PW91 run on KAgO [F-43m] finished: softest optical mode frequency at q = 0 (negative if unstable) = 66.33 cm-1
SevenNet-l3i5 (machine-learned potential) run on PdNiSi2 [P21/m] finished: softest optical mode frequency at q = 0 (negative if unstable) = 93.45 cm-1
PBEsol run on LaIr3Si2 [P6/mmm] finished: softest optical mode frequency at q = 0 (negative if unstable) = 69.15 cm-1
vdW-DF2 run on half-Heusler YPtBi finished: softest optical mode frequency at q = 0 (negative if unstable) = 96.27 cm-1
PBEsol run on ordered In0.5Al0.5P0.5Sb0.5 [R3m], (0001) plane strained biaxially by +2% finished: softest optical mode frequency at q = 0 (negative if unstable) = 49.74 cm-1
PBE run on Cs4HfGeCl12 [R-3m] finished: softest optical mode frequency at q = 0 (negative if unstable) = 22.47 cm-1
PET-MAD-S 1.6 (machine-learned potential) run on NbMo2 [Fmmm] finished: softest optical mode frequency at q = 0 (negative if unstable) = 121.1 cm-1
MACE-MPA-0 (machine-learned potential) run on FeB-type TiSi [Pnma] finished: softest optical mode frequency at q = 0 (negative if unstable) = 136.8 cm-1
PET-OMat-S (machine-learned potential) run on ordered Cs0.5Na0.5H [R-3m] finished: softest optical mode frequency at q = 0 (negative if unstable) = 38.96 cm-1
PET-OMAD-S (machine-learned potential) run on CaMgZn4As4 [P2/m], (001) plane strained biaxially by -1.2% finished: softest optical mode frequency at q = 0 (negative if unstable) = 61.52 cm-1
MACE-MPA-0 (machine-learned potential) run on Na2TaNbO6 [C2/c] finished: softest optical mode frequency at q = 0 (negative if unstable) = 24.19 cm-1
PBE run on HfSi [Cmmm] finished: softest optical mode frequency at q = 0 (negative if unstable) = 93.02 cm-1
CHGNet 0.3.0 (machine-learned potential) run on Be12Pt [I4/mmm], +2.25% uniaxial strain along [001] finished: softest optical mode frequency at q = 0 (negative if unstable) = 56.70 cm-1
rigid-ion Morse (force field) run on hexagonal BaTiO3 [P6_3/mmc], under uniaxial strain of +2% in the [1-100] direction finished: softest optical mode frequency at q = 0 (negative if unstable) = 65.89 cm-1
PW91 run on NaBiTi2O6 [P4mm] (remark: doubtful: it relaxed to a cell whose proportions differ from the given one's by over 8%) finished: softest optical mode frequency at q = 0 (negative if unstable) = 71.98 cm-1
PET-OMat-S (machine-learned potential) run on PdNi3 [Cmmm] finished: softest optical mode frequency at q = 0 (negative if unstable) = 106.9 cm-1